First-principles data

- monoclinic Na2Ba4(O2)5 (C2/m): DFT-r2SCAN volume 15.8 Å³ per atom